Calculated properties

Q: What does r2SCAN+rVV10 give for Zr(NEtMe)4 adsorbed on bare bixbyite Y2O3(111) (coverage 0.52 per nm², intact)?
A: The shortest N-Y bond length between adsorbate and surface is 2.54 Å, the shortest Zr-O bond length between adsorbate and surface is 2.16 Å, the largest change in Zr-N bond length on adsorption is 0.197 Å, the largest change in C-N bond length on adsorption is 0.023 Å and the largest change in C-H bond length on adsorption is 0.017 Å.